{"formula": "C1 Cl18 Cs2 Sc7", "sg": "R-3", "xc": "r2SCAN+rVV10", "mean Bader charge (Cs) [e]": 0.89, "mean Bader charge (Sc) [e]": 1.91, "mean Bader charge (C) [e]": -2.22, "mean Bader charge (Cl) [e]": -0.72}
{"formula": "As1 Ge1 Se1", "sg": "Pnna", "xc": "r2SCAN+rVV10", "mean Bader charge (Ge) [e]": 0.71, "mean Bader charge (As) [e]": -0.15, "mean Bader charge (Se) [e]": -0.55}
{"formula": "BaCu2F8", "sg": "P-1", "xc": "r2SCAN meta-GGA", "mean Bader charge (Ba) [e]": 1.79, "mean Bader charge (Cu) [e]": 1.74, "mean Bader charge (F) [e]": -0.66}
{"formula": "Ir1 Sn1 Zn1", "sg": "P4/nmm", "xc": "r2SCAN meta-GGA", "mean Bader charge (Ir) [e]": -0.94, "mean Bader charge (Zn) [e]": 0.38, "mean Bader charge (Sn) [e]": 0.56}
{"formula": "F7 Ni1 Sr2", "sg": "P2_1/c", "xc": "r2SCAN+U", "mean Bader charge (Sr) [e]": 1.74, "mean Bader charge (Ni) [e]": 1.72, "mean Bader charge (F) [e]": -0.74}
{"formula": "Ti5MoZn2", "sg": "I4/mmm", "xc": "r2SCAN meta-GGA", "mean Bader charge (Ti) [e]": 0.87, "mean Bader charge (Mo) [e]": -2.02, "mean Bader charge (Zn) [e]": -1.16}
{"formula": "NbN (niobium(III) nitride)", "sg": "I4_1md", "xc": "r2SCAN meta-GGA", "mean Bader charge (Nb) [e]": 1.59, "mean Bader charge (N) [e]": -1.59}
{"formula": "Ni4 Y1 Zn8", "sg": "I4/mmm", "xc": "r2SCAN meta-GGA", "mean Bader charge (Y) [e]": 1.70, "mean Bader charge (Ni) [e]": -0.44, "mean Bader charge (Zn) [e]": 0.01}
{"formula": "Au5 Ba2 Pd5", "sg": "Pmmm", "xc": "r2SCAN meta-GGA", "mean Bader charge (Ba) [e]": 1.39, "mean Bader charge (Pd) [e]": -0.19, "mean Bader charge (Au) [e]": -0.36}
{"formula": "Au2 Ca1", "sg": "Imma", "xc": "r2SCAN meta-GGA", "mean Bader charge (Ca) [e]": 1.47, "mean Bader charge (Au) [e]": -0.73}
{"formula": "Sb1 Se3 Sn2", "sg": "Immm", "xc": "r2SCAN+rVV10", "mean Bader charge (Sn) [e]": 0.88, "mean Bader charge (Sb) [e]": 0.68, "mean Bader charge (Se) [e]": -0.81}
{"formula": "Ca2 Mg1 Pt3", "sg": "R-3m", "xc": "r2SCAN meta-GGA", "mean Bader charge (Ca) [e]": 1.36, "mean Bader charge (Mg) [e]": 1.54, "mean Bader charge (Pt) [e]": -1.42}
{"formula": "Al7 Au3 Er1", "sg": "R-3c", "xc": "r2SCAN meta-GGA", "mean Bader charge (Er) [e]": 1.65, "mean Bader charge (Au) [e]": -3.75, "mean Bader charge (Al) [e]": 1.37}
{"formula": "SrCaZn2Sn2", "sg": "P-3m1", "xc": "r2SCAN meta-GGA", "mean Bader charge (Sr) [e]": 1.40, "mean Bader charge (Ca) [e]": 1.41, "mean Bader charge (Zn) [e]": -0.24, "mean Bader charge (Sn) [e]": -1.17}
{"formula": "Ca1 Co1 O3", "sg": "C2/c", "xc": "r2SCAN+U", "mean Bader charge (Ca) [e]": 1.62, "mean Bader charge (Co) [e]": 1.74, "mean Bader charge (O) [e]": -1.12}
{"formula": "Nb1 Ni4 Zn1", "sg": "F-43m", "xc": "r2SCAN meta-GGA", "mean Bader charge (Nb) [e]": 1.28, "mean Bader charge (Ni) [e]": -0.37, "mean Bader charge (Zn) [e]": 0.22}